Simulation summary

## ThCdI6 (P-31m)
r²SCAN+rVV10 results
convex hull distance ΔE_hull: 40 meV atom⁻¹
cohesive energy Ec: 3.15 eV/atom
density: 5.37 g/cm3
formation energy per atom including spin-orbit coupling: -1.089 eV/atom